Calculated properties

With rev-vdW-DF2, we obtain for the band of the rock of CH3 bonded to C (mixed with the rock of CH3 bonded to N; rock of CH2 bonded to C and N; the 2nd highest in wavenumber of 3 such; 3 modes per cell) at the reacting site after the step Hf(NEtMe)4 → Hf(NEtMe)3* + NEtMe* on bare (0001)-oriented β-Si3N4 surface (simulation cell of 1.5 nm²) (remark: such values missed their lab check in r2SCAN+rVV10; the product may have lower forms) an intensity-weighted ⟨ν̃_harm⟩ of 1077 1/cm.